Crystal; Symmetry; Functional; Energy of formation [eV per atom]
Ge3 In1 Sr4; Imm2, orthorhombic; DFT (r2SCAN); -0.66